With HSE, we obtain for Nᵢ in IGZO (InGaZnO₄) (space group P2/m, #10) (with its cations ordered, net spin 0 μB at charge +3 and 1 μB at charge +2) (remark: an unsure charge correction; from an extrapolated curve; such barriers missed their lab check, and real ones can be far lower) a classical capture barrier from the configuration-coordinate curves (electron capture at charge +3) of 0.06 eV.
Calculations on a shorted capacitor of wurtzite ZnO (0001) between Nb-ended NbN(111) electrodes (8 cation planes thick, rock-salt NbN strained to fit the film, single domain, planes counted from the interface that the polarization points away from) with r2SCAN+rVV10 (remark: not checked against measurements; an interface reacted) yield a mean cation Bader charge in cation plane 1 of 1.24 e, a mean cation Bader charge in cation plane 2 of 1.25 e, a mean cation Bader charge in cation plane 3 of 1.26 e, a mean cation Bader charge in cation plane 4 of 1.26 e, a mean cation Bader charge in cation plane 5 of 1.26 e and a mean cation Bader charge in cation plane 6 of 1.27 e.
With rev-vdW-DF2, we obtain for adsorbed CHC(O)CHCC(C)CC on Ru(101̄1) (remark: this method missed its lab check) a formation energy (against CH4(g), H2O(g) and H2(g)) of 9.07 eV.
With rev-vdW-DF2, we obtain for OCHCHCO adsorbed on Co(0001) a zero-point energy change on adsorption of 0.03 eV, a net Bader charge on the adsorbate of -1.23 e, a work function change on adsorption (one adsorbate per 0.85 nm²) of -0.40 eV and a highest harmonic wavenumber of the adsorbate of 3033 cm-1.
With transition-state theory on optB88-vdW//r2SCAN+rVV10, we obtain for the reaction [C4H10O3P]* + Mo(cht)(CO)3 → [C4H10O3P]Mo(cht)(CO)2* + CO (Mo(cht)(CO)3 = tricarbonyl(cycloheptatriene)molybdenum) at a full inhibitor layer of butylphosphonic acid (bound by BuPO3H2 + OH* → PC4H10O3* + H2O; 5.4 per nm²), less one molecule per cell, on a-Al₂O₃ slab with 7.2 surface OH per nm² (1.11 nm² cell, gas at 10 Pa) (remark: not checked against measurements; an unconfirmed saddle; one patch of a glass that a learned potential made; the reference layer relaxed to a lower form; the slab has a lower form; with estimated vibrations) a Arrhenius activation energy of the reaction from the adsorbed state (250 °C) of 2.21 eV, a log10 of the rate constant of the reaction from the adsorbed state in s⁻¹ (250 °C) of -9.5, a log10 of the reverse rate constant in s⁻¹ (250 °C) of 11.5 and a log10 of the reaction probability per collision (250 °C) of -19.3.
Calculations on wz-AlN with a cation-site Lu concentration of 16.7% ((0001) film at -2% biaxial strain, one quasi-random Al40Lu8N48 cell) with r2SCAN+rVV10 yield a mean Born effective charge of Al (perpendicular to c) of 2.57 e, a mean Born effective charge of Al (along c) of 2.69 e, a mean Born effective charge of Lu (perpendicular to c) of 2.88 e, a mean Born effective charge of Lu (along c) of 3.08 e, a mean Born effective charge of N (perpendicular to c) of -2.63 e and a mean Born effective charge of N (along c) of -2.76 e.
Calculations on one impact of a neutral 15 eV He atom on adsorbate-free W(100) (incident along the normal, on a line that passes 0.55 Å from W at the top and 1.49 Å from W 1.5 Å below the top, slab at 0 K, at the moment of the greatest force on the projectile) with PBEsol on r2SCAN geometries (remark: not checked against measurements; one trajectory, not a mean) yield a potential energy (relative to the slab at rest and the projectile far away) of 11.52 eV.
Calculations on a surface Mo atom (bonded to O and 10 Mo, and to Cl of the adsorbate; 1.1 Å below the adsorbate-free surface's top heavy atom; one of 2 alike) beside intact adsorbed TaCl5 on O-covered Mo(110) (0.50 ML, threefold sites, 2×1) (coverage 0.89 per nm²) with RPBE ΔSCF on r2SCAN+rVV10 geometries (remark: its lab check passed, but had no case like this; at best metastable, as a reacted form is lower) yield a core-level Mo 3d5/2 binding energy (from the Fermi level, calibrated to one measured line) of 228.09 eV and a core-level Mo 3d5/2 binding-energy shift (relative to the substrate's own line) of 0.19 eV.
With r2SCAN+rVV10, we obtain for a surface O atom (bonded to H and Si; donating an H bond to O; 0.8 Å below the adsorbate-free surface's top heavy atom) beside reacted BuPO3H2 (split into C4H10O3P (on Si) and H (on O)) on dried amorphous SiO2, with strained, exposed Si and 1.4 free OH per nm² (coverage 0.69 per nm²) (remark: one small patch, and a learned potential made the glass; the surface is metastable, as it has a lower form; other products may be lower) a bond length O-H of 0.98 Å, a bond length O-Si of 1.60 Å and a hydrogen-bond length from H to its acceptor (donated to O) of 1.77 Å.
With r2SCAN+rVV10, we obtain for tetragonal (P42/nmc) ZrO2 with Mg on 3.12% of the cation sites and compensating vacancies on 1.56% of the O sites (clamped to the polar phase's (111) plane at -1% biaxial strain, in its own lowest orientation, one quasi-random Zr31MgO63 cell) a mean Born effective charge of Mg of 2.32 e, a mean Born effective charge of Zr of 5.41 e and a mean Born effective charge of O of -2.70 e.
With binary-encounter-Bethe (BEB) theory on Hartree-Fock orbitals with an ωB97M-V threshold, we obtain for gaseous CFCl2Br (name: bromodichlorofluoromethane) (remark: not checked against measurements) an electron-impact ionization rate coefficient (Maxwellian electrons, kT = 2 eV) of 1.7e-16 m³/s, an electron-impact ionization rate coefficient (Maxwellian electrons, kT = 3 eV) of 1.7e-15 m³/s, an electron-impact ionization rate coefficient (Maxwellian electrons, kT = 5 eV) of 1.3e-14 m³/s and an electron-impact ionization rate coefficient (Maxwellian electrons, kT = 10 eV) of 7.5e-14 m³/s.
With r2SCAN+rVV10, we obtain for the band of the wag of BH2 bonded to Ge (one mode per cell) at the reacting site after the step BH3(g) → BH2* + H* (at neighbouring atoms of two dimers in one row (bare Si and bare Ge)) on bare Si(001)-2×1 (2.4 nm² cell) (remark: not checked against measurements; this method's intensities are noisy on Si and Ge, and weak ones by twofold or more; the product may have lower forms) an infrared intensity (per cell, field normal to the surface) of 5.2 km/mol.
With PBE0-D3(BJ)//ωB97X-D3(BJ), we obtain for gas-phase SiCl₃⁺ production via e⁻ + SiCl₃(NCO) → SiCl₃⁺ + NCO + 2e⁻ (remark: not checked against measurements) a thermochemical threshold energy at 0 K of 12.89 eV.
Calculations on a Zn atom (bonded to 4 O and 1 H; to 4 O without the defect; 2.01 Å from the defect) at interstitial H (charge -1; as H on metal; nearest metals Zn at 1.7 Å, Zn at 2.0 Å, Zn at 2.2 Å, Zn at 3.0 Å and Ga at 3.2 Å) in gallium zinc oxide (amorphous, 1 Ga per 5 Zn) with HSE06 on r2SCAN geometries (remark: such values missed their lab check; a learned potential made the glass; usually not the lowest form at this charge) yield a quadrupole coupling C_Q of ⁶⁷Zn of -26.2 MHz.
With ωB97M-V//ωB97X-D3(BJ), we obtain for the gas-phase protolysis Ir(MeCp)(cod) + HI → Ir(cod)I + MeCpH (MeCpH: 1-methylcyclopentadiene, cod: 1,5-cyclooctadiene) (remark: this method missed its lab check on activation energies; the saddle lies below the separated products) an activation enthalpy at 298 K (from separated reactants, singlet path) of 64.3 kJ/mol.
Calculations on Hf₀.₅Zr₀.₅O₂:Ca (Pca2₁, 6.25% cation-site substitution, 3.12% of O sites vacant for charge balance) ((111) film at -2% biaxial strain, one quasi-random Hf15Zr15Ca2O62 cell) with r2SCAN+rVV10 yield a density of 8.018 g/cm³ and an effective polar phonon frequency of 307 cm-1.
With r2SCAN + T-matrix and Boltzmann transport, we obtain for Pt_Si in beta-silicon nitride (charge -4, Pt relaxed off the site, no free-carrier scattering, 1e20 defects/cm³, averaged over directions) (remark: this method missed its lab check on dopants that give free carriers; the defect's scattering is probably a little low; this method makes the pure crystal's conductivity far too high) an added thermal resistivity at 300 K of 18 m K/kW.
With rev-vdW-DF2 on r2SCAN+rVV10 geometries, we obtain for isolated Ti atom on a suspended pristine 1H-MoS₂ monolayer (remark: not checked against measurements; assumes that the spin changes freely) a barrier to pass through the sheet from where it lands of 2.09 eV.
With HISS, we obtain for chlorine incorporated in place of oxygen in the amorphous Ga₂O₃ network (at an O site originally bonded to Ga at 1.81 Å, Ga at 1.89 Å, Ga at 1.90 Å) (remark: a learned potential made the glass; not checked against measurements; one site in one model) a reaction energy of filling the O vacancy (negative if favourable) (from ½Cl2, charge 0 when empty and +1 when filled, Fermi level at the conduction band minimum) of -0.13 eV and a reaction energy of filling the O vacancy (negative if favourable) (from ½Cl2, charge +2 when empty and +1 when filled, Fermi level at the conduction band minimum) of -4.00 eV.
With harmonic transition-state theory on optB88-vdW//rev-vdW-DF2, we obtain for the reaction Al(CH3CH(CH2)CH3)Br2* → Al(CH3CH(CH2)CH3)Br* + Br* on Al/Sc-terminated Al3Sc(111) (remark: the same calculation in rev-vdW-DF2 missed its lab check on barriers) a log10 of the forward rate constant in s⁻¹ (200 °C) of 11.5, a log10 of the forward rate constant in s⁻¹ (300 °C) of 11.6, a log10 of the forward rate constant in s⁻¹ (400 °C) of 11.7, a log10 of the backward rate constant in s⁻¹ (300 °C, per site at unit coverages) of 10.3 and a log10 of the reaction probability per collision from the gas (300 °C) of 0.0.
With PBE0-D3(BJ)//ωB97X-D3(BJ), we obtain for the gas-phase abstraction Ir(MeCp)(cod) + CH3 → Ir(cyclo[C(CH2)CHCHCHCH])(cod) + CH4 (cod: 1,5-cyclooctadiene) (remark: the same calculation in ωB97M-V missed its lab check on activation energies) an activation enthalpy at 298 K (from separated reactants, doublet path) of 27.7 kJ/mol.
With r2SCAN+rVV10, we obtain for the reaction GeH4(g) → GeH3* + H* (dissociative adsorption) at the two atoms of one dimer (bare Si and bare Si) on clean Si₀.₂₅Ge₀.₇₅(001)-(2×1) strained to Si (−3.0%) (2.36 nm² cell) (remark: one random arrangement of the alloy) a zero-point correction to the adsorption energy before reaction of 0.03 eV.
With PBE0-D3(BJ), we obtain for gaseous BF3(OH2) a dipole moment of 4.54 D, a HOMO energy of -10.91 eV, a calculated HOMO-LUMO gap of 9.90 eV, a zero-point energy of 99.6 kJ/mol, a standard entropy at 298 K of 317 J/(mol K) and a harmonic wavenumber of the strongest infrared band of 1346 cm-1.
Calculations on gaseous NiCl2(OH2)⁺ (doublet, cation of: aquadichloronickel) with PBE0-D3(BJ)//ωB97X-D3(BJ) yield an electronic energy of the quartet relative to the doublet of 0.21 eV.
With GGA-PBEsol, we obtain for Al/Cu(111) (single adatom) (remark: the same calculation in r2SCAN+rVV10 missed its lab check on barriers) a hopping diffusion barrier in the easiest direction of 0.048 eV.
With r2SCAN ΔSCF on r2SCAN+rVV10 geometries, we obtain for an N atom (in C6H18N3Sn; bonded to 2 C and Sn; one of 3 alike) of reacted Sn(NMe2)4 (split into C6H18N3Sn (on Ge) and C2H6N (on Si)) on H-terminated Si₀.₅Ge₀.₅(100)-(2×1) (one H per dimer atom) (coverage 0.82 per nm²) (remark: not checked against measurements; one random arrangement of the alloy; other products may be lower) a core-level N 1s binding-energy shift (relative to N bonded to 2 C and Sn in gaseous Sn(NMe2)4) of -1.09 eV, an initial-state part of the N 1s shift (relative to N bonded to 2 C and Sn in gaseous Sn(NMe2)4) of 0.30 eV and a final-state (screening) part of the N 1s shift (relative to N bonded to 2 C and Sn in gaseous Sn(NMe2)4) of -1.39 eV.
Calculations on the prereaction complex for the insertion AlCl₃(g) + SiCl₂(g) → Al(SiCl₃)Cl₂(g) (singlet) with ωB97X-D3(BJ) yield a Al-Cl distance (bond that the reaction breaks) of 2.23 Å, a Al-Cl Mayer bond order (bond that the reaction breaks) of 0.74, a Al-Si distance (bond that the reaction forms) of 3.25 Å, a Al-Si Mayer bond order (bond that the reaction forms) of 0.03, a Si-Cl distance (bond that the reaction forms) of 2.37 Å and a Si-Cl Mayer bond order (bond that the reaction forms) of 0.63.
Calculations on *Mo(NH₂)Br → *MoBr + *NH₂ on β-Mo₂N(001) (Mo/N-terminated) with RPBE//rev-vdW-DF2 (remark: this method puts whole depositions too far uphill; the program warned about an electronic state) yield a reaction energy (each species adsorbed separately) of 0.56 eV.
Calculations on an O atom (bonded to H and O, and to Hf of the surface; donating an H bond to O) of intact adsorbed H2O2 on amorphous HfO₂ surface with OH at an areal density of 6.7 nm⁻² (coverage 0.84 per nm²) with r2SCAN ΔSCF on r2SCAN+rVV10 geometries (remark: its lab check passed, but had no case like this; one small patch, and a learned potential made the glass) yield an initial-state part of the O 1s shift (relative to the substrate's own line) of 2.65 eV.
Calculations on the metal atom (of those within 4 Å) whose 1s level changes most at interstitial H (charge +1) in non-crystalline In–Ga–Zn oxide with [In]:[Ga]:[Zn] = 1:3:6 with LAK ΔSCF on r2SCAN geometries (remark: not checked against measurements; a learned potential made the glass; some sites aren't minima in HSE06; some sites include a lasting rearrangement of the glass) yield a scatter (1σ) of the core-level Zn 2p binding-energy shift (over 10 sites where that is Zn) of 0.41 eV.
With r2SCAN+rVV10, we obtain for an Ta(100) substrate with a pseudomorphic Mg coating (1 monolayer) a work function of 3.37 eV, a shortest distance from the first layer to substrate Ta of 3.00 Å, a Bader charge per atom of the first layer of 1.20 e and a magnitude of the top layer's Hirshfeld spin moment per atom of 0.00 μB.
Calculations on Ge_N in alpha-gallium nitride (net spin 2 μB at charge +3 and 3 μB at charge +2) with r²SCAN (remark: one charge is never the lowest (negative U); the same atoms are lower as another defect; the spin is unsure; a lower electronic state was found; one vibration describes it poorly; one charge would lose its carrier to a band; from an extrapolated curve; such barriers missed their lab check, and real ones can be far lower) yield a classical capture barrier from the configuration-coordinate curves (electron capture at charge +3) of 0.12 eV.